formula  symmetry  theory  result  lab value
K2NaCl3  Cmmm  r2SCAN, of the electrons alone, at long wavelengths  refractive index 1.514; birefringence 0.002  -
Na3NbO4  R3m  r2SCAN, of the electrons alone, at long wavelengths  refractive index 1.738; birefringence 0.008  -
lanthanum metaphosphate  P2_1/c  r2SCAN, of the electrons alone, at long wavelengths  refractive index 1.632; birefringence 0.054  LaP3O9 (amorphous): refractive index 1.6 (at 546.06 nm, melt-quenched glass)
LiTmO2  Pnma  r2SCAN, of the electrons alone  refractive index 1.867; birefringence 0.102  -
KBF4  F-43m  r2SCAN, of the electrons alone, at long wavelengths  refractive index 1.306; birefringence 0.000  KBF4 (Pnma): size of the birefringence 0.001; KBF4 (avogadrite, Pnma): refractive index 1.3 (at 589 nm)
KSr2Nb3O10  Cmcm  r2SCAN, of the electrons alone, at long wavelengths  refractive index 2.041; birefringence 0.193  -
VTcO6  P1  r2SCAN, of the electrons alone, at long wavelengths  refractive index 2.686; birefringence 1.124  -
sodium hexafluoroplatinate  P321  r2SCAN, of the electrons alone, at long wavelengths  refractive index 1.470; birefringence 0.028  refractive index 1.448 (single crystal, least principal value)
Ba2PdTiO6  Fm-3m  r2SCAN, of the electrons alone, at long wavelengths  refractive index 2.980; birefringence 0.000  -
FrV3O6(TeO3)2  P6_3  r2SCAN, of the electrons alone, at long wavelengths  refractive index 2.139; birefringence 0.184  -
vanadium antimonate  Cc  r2SCAN, of the electrons alone  refractive index 2.575; birefringence 0.412  -
potassium lutetium tetrafluoride  Pmma  r2SCAN, of the electrons alone, at long wavelengths  refractive index 1.430; birefringence 0.010  -
TlUVO6  P2_1/c  r2SCAN, of the electrons alone, at long wavelengths  refractive index 2.107; birefringence 0.221  -
Na2NiSe2  Cmc2_1  r2SCAN, of the electrons alone, at long wavelengths  refractive index 2.688  -
LaBiNb2O8  P2  r2SCAN, of the electrons alone, at long wavelengths  refractive index 2.326; birefringence 0.213  -
langasite-type strontium gallium germanate  -  r2SCAN, of the electrons alone, at long wavelengths  refractive index 1.822; birefringence 0.017  -
PaO(IO4)  P21  r2SCAN, of the electrons alone, at long wavelengths  refractive index 2.307; birefringence 0.191  -
Ba2ZnTeO6  C2/m  r2SCAN, of the electrons alone, at long wavelengths  refractive index 1.990; birefringence 0.016  -
KLiHfTe3  P2_1/m  r2SCAN, of the electrons alone  refractive index 2.685; birefringence 0.898  -
Be7Al2S10  C2  r2SCAN, of the electrons alone  refractive index 2.218; birefringence 0.013  -
K3AlF6  Fm-3m  r2SCAN, of the electrons alone, at long wavelengths  refractive index 1.381; birefringence 0.000  K3AlF6 (I41/a): refractive index 1.377 (at 589 nm)
Ag2PbBr4  P4/mmm  r2SCAN, of the electrons alone  refractive index 2.364; birefringence 0.128  -
Ta3O6N  Cc  r2SCAN, of the electrons alone, at long wavelengths  refractive index 2.440; birefringence 0.179  -
vaterite calcium carbonate (Ama2 model)  -  r2SCAN, of the electrons alone, at long wavelengths  refractive index 1.626; birefringence 0.185  CaCO3 (calcite): refractive index 1.658 (at 589 nm, one index of a birefringent crystal); CaCO3 (calcite, R-3c): size of the birefringence 0.172 (at 589 nm)